Bi3 K3 S2 Se3 Te1 (Cm) by PET-MAD-S 1.6 (machine-learned potential) -> polycrystalline shear wave velocity 1.923 km s⁻¹, Debye temperature derived from elastic moduli 203.4 K
In6 P5 Sb1 (P3m1) by PET-OMat-S (machine-learned potential) -> average volume per atom 28.0 A^3/atom
In1 Sn1 Ti6 (P-6m2), on the lattice of Ti6InGe by GGA-PBEsol -> phonon-induced electrical resistivity parallel to the basal plane at room temperature 126.2 μΩ cm, ρph(300 K) along c 42.25 μΩ cm, electron-phonon coupling constant λ 0.382, electron mean free path at room temperature 3.086 nm
vacancy-ordered double perovskite Cs2ZrBr6 (Fm-3m) by PET-OMat-S+D3(BJ) (machine-learned potential) -> speed of sound (longitudinal, polycrystalline) 2.232 km s⁻¹, polycrystalline shear wave velocity 1.166 km s⁻¹, Debye temperature derived from elastic moduli 117.7 K
Ca1 Ga6 Pt1 (P4/mmm) by GGA-PBEsol -> single-crystal elastic constant C33 122.6 GPa, single-crystal elastic constant C44 34.13 GPa, Hill-averaged Poisson ratio 0.329, speed of sound (longitudinal, polycrystalline) 4.017 km s⁻¹, polycrystalline shear wave velocity 2.028 km s⁻¹, Debye temperature derived from elastic moduli 255.3 K
Ir2 Mg3 Rh1 Sn3 (P-62m) by SG4 -> average volume per atom 17.6 A^3/atom
Ga1 In3 P1 Sb3 (R3m), at 1 GPa by HSE06 -> calculated band gap 0.00 eV
Sb1 Sc2 Se1 (P-6m2) by LDA -> DOS near EF (about ±0.2 eV) 0.482 states/eV per atom, avg. Fermi velocity vF 4.152 10⁵ m/s, Voigt–Reuss–Hill shear modulus 49.83 GPa, Young's modulus E in the Hill approximation 124.6 GPa, single-crystal elastic constant C11 123.5 GPa, single-crystal elastic constant C12 46.23 GPa
CuHfN2 (I41/amd) by PET-OMat-S (machine-learned potential) -> lowest optical phonon frequency at Γ (imaginary shown as negative) 80.92 cm⁻¹
Cd3 Mg2 S3 Te2 (R3m), -0.8% uniaxial strain along [11-20] by PET-OMat-S+D3(BJ) (machine-learned potential) -> E_strained − E_unstrained 0.243 meV atom⁻¹, uniaxial stress (+ tensile, − compressive) -0.342 GPa
Al4 Ga2 Sr1 (Cmmm) by GGA-PBEsol -> bulk elastic modulus 60 GPa
Be1 Br3 Rb1 (Cmc21) by DD-RSH-CAM -> calculated band gap 7.43 eV
Ag1 Al1 Ti2 (P4/mmm) by EAM (force field) -> Voigt–Reuss–Hill shear modulus 23.62 GPa, Young's modulus E in the Hill approximation 64.82 GPa, single-crystal elastic constant C11 108.6 GPa, single-crystal elastic constant C12 92.46 GPa, single-crystal elastic constant C13 70.45 GPa, single-crystal elastic constant C33 91.68 GPa
Cu1 La2 Li1 O2 Se2 (P-4m2) by PBEsol+D3(BJ) -> E_form -2.34 eV per atom
Ga1 In3 Se3 Te1 (Pm) by GGA-PBEsol (remark: doubtful: it relaxed to a cell whose proportions differ from the given one's by over 8%) -> E_form -0.39 eV per atom
Li5 Zn4 (P-3m1) by MACE-MPA-0 (machine-learned potential) -> E_form -0.20 eV per atom
GaAl2B2Sb5 (Imm2) by HSE12 -> calculated band gap 0.81 eV
Cu2 Rh1 (P-62m) by r2SCAN+rVV10 -> average volume per atom 12.5 A^3/atom
PtPdSe4 (P21/c), +4.5% biaxial strain in the (001) plane, other dimensions held by rVV10 -> E_strained − E_unstrained 48.66 meV atom⁻¹, average in-plane normal stress (+ tensile, − compressive) 6.747 GPa
Cd1 Mn1 O3 Zn1 (P-3m1) by r²SCAN (remark: not the ground state; without LO-TO splitting) -> top zone-centre optical mode 502 cm⁻¹
Na4AuIBrCl (P2/m) by GGA-PBEsol -> average high-frequency dielectric constant 3.784, mean long-wavelength refractive index 1.945
Ag1 Br1 Cl2 Pb1 (Pm) by GGA-PBEsol -> lattice constant a 5.648 Å, unit-cell edge length b 4.329 Å, density 4.767 g/cm³, average Cl nearest-neighbor distance 2.589 Å
As1 Ga1 N2 Sb2 (P3m1) by LDA+SOC (remark: doubtful: the gap is so narrow that the bands may be crossed or inverted) -> calculated band gap 0.14 eV
WNbRuNi (Pmmm) by PET-OMat-S (machine-learned potential) -> bulk elastic modulus 241 GPa